DFT results

Crystal & System & Theory & Remark & Excess energy over bulk rutile (space group P42/mnm) and isolated HCl at 0 K [meV per cation] & Bulk energy of the corresponding polymorph with respect to rutile (P42/mnm) [meV per cation] \\
\hline
unsupported (101) thin film of I41/amd anatase TiO₂ with a thickness of 4 metal-atom layers & 2×1 cell, with 2 HCl taken up on each face per 39 Å² cell & LDA on r2SCAN+rVV10 geometries & not checked against measurements; these methods wrongly put other TiO2 phases below rutile & -144.1 & -35.8 \\